Simulation summary

formula; symmetry; method; net magnetization [μB/atom]
K2Hg3Cd3Po4Te3; P3; r²SCAN+rVV10; 0.00
Hf2Zr3C3; P6_3/mmc, No. 194; DFT-r2SCAN; 0.00
Mg3P2; P-3m1, No. 164; r²SCANh; 0.00
stannite Cu2CdSiTe4; I-42m, No. 121; DFT-r2SCAN; 0.00